Calculated properties

| Formula | Symmetry | System | Functional | Computed bandgap [eV] |
|---|---|---|---|---|
| Cd1 Mg1 Te2 | P4/mmm, No. 123 | -1.5% uniaxial deformation along [001], cell otherwise fixed | revPBE | 0.00 |